When YSc2HfS6 (R3) is calculated with HSE06, the size of the largest magnetic moment inside any scandium atomic sphere is 0.18 μB and the size of the largest magnetic moment inside any hafnium atomic sphere is 0.16 μB.
When Ba2GeSbAs (P21/m) is calculated with HSE06, the computed band gap is 0.00 eV.